DFT results

ZrS3 (#11) by vdW-DF3-opt2 => net magnetic moment μ 0.00 μB per atom
ordered In2Se1.5S1.5 (#109) by r2SCAN+rVV10 => net magnetic moment μ 0.00 μB per atom